First-principles data

low-density non-crystalline InGaZnO$_4$ (mass density 5.53 g/cm³), 10 non-hydroxyl O atoms (those within 4 Å of the defect) at interstitial H (charge -1; as a hydroxyl; nearest metals Zn at 2.4 Å, Ga at 2.5 Å, In at 2.5 Å, In at 2.8 Å and Ga at 3.2 Å)
functional: DFT (r2SCAN)
remark: not checked against measurements; a learned potential made the glass; metals trap two of the electrons, and in HSE06 such forms are almost never as stable as charge +1; includes a lasting rearrangement of the glass; without the cell's charged background, about 0.2 eV higher per unit of positive charge
average O 1s XPS binding-energy shift (initial-state approximation, referenced to the same atoms without the defect): -0.11 eV